Calculated properties

In4Sn3O12 (P1) by r2SCAN => band gap pressure coefficient 42.9 meV/GPa, calculated dE_g/d ln V -7.74 eV, calculated volume deformation potential of the minimum direct band gap -8.45 eV, hydrostatic bulk modulus 180 GPa
Ni3Hf4P8 (P-4m2, no. 115) by r2SCAN => Re εr at 633 nm wavelength -1.2, imaginary part of the dielectric function at 633 nm 19